compound	space group	system	functional	displacement of Mg from the lattice site [Å]
α-Ga2O3	R-3c	Mg on Ga's site, charge +1	DFT-r2SCAN	0.22